Computed values

According to DFT (r2SCAN), a Ga atom (with a share of the trapped electrons; neighbours O at 1.84, 1.89 and 2.04 Å; H at 2.20 Å; nearest metal Ga at 2.39 Å; 1.92 Å from the defect) at an O vacancy holding one H (charge -1; as H on metal; the missing O was bonded to 3 Ga; nearest metals Ga at 1.9 Å, Ga at 2.0 Å, Ga at 2.5 Å, Ga at 2.9 Å and Zn at 3.0 Å) in amorphous Ga-Zn oxide (Ga:Zn = 5:1) (remark: such values missed their lab check; a learned potential made the glass; metals trap two of the electrons; includes a lasting rearrangement of the glass) has a quadrupole coupling C_Q of ⁷¹Ga of 39.1 MHz and a field-gradient asymmetry η of 0.61. According to HSE06 on r2SCAN geometries, a Ga atom (bonded to 5 O; 1.99 Å from the defect) at an O vacancy (charge +2; the missing O was bonded to 3 Ga; nearest metals Ga at 1.9 Å, Ga at 1.9 Å, Ga at 2.0 Å, Ga at 3.5 Å and Ga at 3.6 Å) in amorphous In-Ga mixed oxide with a molar In-to-Ga ratio of 1:5 (remark: such values missed their lab check; a learned potential made the glass) has a quadrupole coupling C_Q of ⁷¹Ga of 18.4 MHz. According to r2SCAN with semicore states, a Ga atom (bonded to 5 O at 1.82 to 2.03 Å) in amorphous Ga-Zn mixed oxide with a molar Ga-to-Zn ratio of 2:1 (non-defective cell, melt-quench realization 3) (remark: such values missed their lab check; a learned potential made the glass) has a quadrupole coupling C_Q of ⁷¹Ga of -13.7 MHz.